Simulation summary

Task: estimate the HSE06 on r2SCAN geometries result for an H atom (of a hydroxyl; nearest O at 0.993 and 1.75 Å; its O has Ga at 1.88 Å (which has 4 O), In at 2.15 Å (5 O)) at an O vacancy holding two H (charge +2; as one H on metal and a hydroxyl; the missing O was bonded to 2 In and 2 Zn; nearest metals Zn at 1.9 Å, Zn at 2.0 Å, In at 2.3 Å, In at 2.7 Å and Ga at 3.5 Å) in reduced-density amorphous InGaZnO4 (ρ = 5.24 g cm⁻³) (remark: such values missed their lab check, which had only other elements; a learned potential made the glass).
Answer: quadrupole coupling C_Q of ²H 0.211 MHz and field-gradient asymmetry η 0.13